Simulation summary

Compound	Symmetry	System	Method	Remark	Result
monoclinic TcPdO4	P21/c	(001) biaxial strain, ε = -1.5%	TASK	-	density of states within about 0.4 eV of the Fermi energy 0.463 states/eV per atom
rhombohedral Fe3CoS6	R-3	-	DFT-r2SCAN	-	net magnetization 0.31 μ_B/atom
monoclinic SnZrSSe3	P21/m	-	PET-OMAD-S+D3(BJ) (machine-learned potential)	-	K0 43 GPa
orthorhombic ZrNb2Ti3Ge2Si	Amm2	(010) biaxial strain, ε = -2.4%	DFT (LDA)	-	density of states within about 0.2 eV of the Fermi energy 0.398 states/eV per atom
tetragonal Ga5Bi2AsSb2	I-4m2	-	revTPSS	-	volume 28.7 Å^3/atom
monoclinic Ga4Al2AsSb5	C2	(001) biaxial strain, ε = +0.5%	DFT-HSE06	-	calculated Eg 1.07 eV
tetragonal Mo2Al3	I4/mmm	-	r2SCAN+rVV10	-	volume 15.2 Å^3/atom
tetragonal Pd8Li	I4/mmm	-	MACE-MPA-0 (machine-learned potential)	-	volume 15.3 Å^3/atom
monoclinic Mg8TiSi3Se16	Pm	-	DFT-r2SCAN	-	formation enthalpy -1.14 eV per atom
WRhNi2	P4/mmm	-	PET-OMat-S (machine-learned potential)	without LO-TO splitting	highest optical phonon frequency at Γ 228 cm-1
tetragonal SrAg2Si2	I4/mmm	(001) biaxial strain, ε = -1%	DFT-r2SCAN	-	strain component in the direction normal to (001) 0.824 %
C10H14N4O3	P-1	at 2 GPa	rVV10	-	maximum distance from H to its first-shell neighbors 1.091 Å; volume change -9.596 %
hexagonal RuI3	P63/mcm	under +4.5% shear between [0001] and [1-100]	r2SCAN+rVV10	-	density of states within about 0.2 eV of the Fermi energy 0.961 states/eV per atom
trigonal Mg2HgZnTe4	P3m1	-	DFT-r2SCAN	-	calculated Eg 0.95 eV
tetragonal YAlO2S	P4mm	(001) biaxial strain, ε = -2.4%	DFT-HSE06	-	calculated lowest direct band-gap energy E_dir 4.644 eV; median optical excitation energy 9.615 eV; strain energy 18.41 meV per atom; average in-plane stress (σxx + σyy)/2 (tensile > 0) -8.601 GPa
monoclinic C4H6O2	P21/c	-	HSE06+D3	-	a 3.890 Å; cell length b 13.72 Å; unit-cell parameter c 8.438 Å; calculated density 1.305 g cm⁻³; nearest-neighbor distance averaged over all atoms 1.118 Å; lattice angle β of the conventional cell 103.3 °
Rb3Cs3Cd6AsP5	P31m	-	PET-OMat-S (machine-learned potential)	-	K0 24 GPa
trigonal Ru4IrNi	P3m1	-	DFT-r2SCAN	-	calculated density 13.72 g cm⁻³; nearest-neighbor distance averaged over all atoms 2.591 Å; a 2.691 Å; unit-cell parameter c 12.64 Å; avg. NN distance at the Ir site (12 neighbors) 2.686 Å
C36H30N4	P-1	at 2 GPa	HSE06+D3(BJ)	-	calculated lowest direct band-gap energy E_dir 1.266 eV
trigonal Yb2O2S	P-3m1	-	DD-PBE0	4f levels left out	calculated lowest direct band-gap energy E_dir 4.507 eV
tetragonal Y5AgSe8	I-4	-	DFT-HSE06	-	calculated density 6.006 g cm⁻³; nearest-neighbor distance averaged over all atoms 2.842 Å; a 8.670 Å; unit-cell parameter c 8.711 Å; avg. NN distance at the Y site (8 neighbors) 3.003 Å
trigonal HfSnSe4	P-3m1	(0001) biaxial strain, ε = -1%	optB88-vdW	-	volume 26.4 Å^3/atom
orthorhombic InGaPAs	Pmm2	(001) biaxial strain, ε = -1.6%	DFT-r2SCAN	-	conduction-band effective mass 0.07 m0
monoclinic In4PbGe3Te4	Pm	-	PET-OMat-S+D3(BJ) (machine-learned potential)	-	volume 32.7 Å^3/atom
tetragonal RbGeO	I4/mmm	-	DFT-PBEsol	-	volume 25.7 Å^3/atom
orthorhombic LiAgAl2Sn2Se8	Imm2	-	PBEsol+D3(BJ)	-	calculated lowest direct band-gap energy E_dir 0.226 eV
Fr3CuAg2As2	C2/m	-	DFT-PBEsol	-	lowest zone-center optical phonon frequency (negative if imaginary) 29.56 cm-1
trigonal HfMo2Se4Te2	P3m1	-	rev-vdW-DF2	-	calculated Eg 0.00 eV
monoclinic MnHgF2	C2/m	(001) biaxial strain, ε = +2%	DFT-PBEsol	-	largest local magnetic moment (spin contribution) 4.440 Bohr magnetons; strain energy 4.044 meV per atom; average in-plane stress (σxx + σyy)/2 (tensile > 0) 1.768 GPa
Cu2Co3PtAl2	Pmmm	-	DFT-r2SCAN	-	formation enthalpy -0.27 eV per atom
triclinic C18H10Cl2	P-1	under 2 GPa	DFT (LDA)	doubtful	conduction-band effective mass 4.36 m0
trigonal Cr3NbZr2N6	P3m1	-	DFT-PBEsol	-	net magnetization 0.58 μ_B/atom